Simulation summary

According to RPBE, Ag [Fm-3m] has a D(E) averaged from about 0.4 eV below to about 0.4 eV above E<sub>F</sub> of 0.298 states/eV per atom, a Hill shear modulus of 24.02 GPa, a VRH Young's modulus of 65.05 GPa, an elastic constant C<sub>11</sub> of 91.84 GPa, an elastic constant C<sub>12</sub> of 65.37 GPa and an elastic constant C<sub>44</sub> of 35.79 GPa. As measured, it has a shear modulus of 29 GPa (fcc), a Young's modulus of 78 GPa (approximate), a C11 of 122 GPa (fcc), a C12 of 94 GPa (fcc, single crystal) and a C44 of 46.12 GPa (fcc, single crystal, 300 K).